Computed values

DFT (PBEsol) predicts that NbRu5 (P-62m) has a K_0 of 306 GPa.
rVV10 gives WMo2STe2Se3 (No. 8) a K_0 of 46 GPa.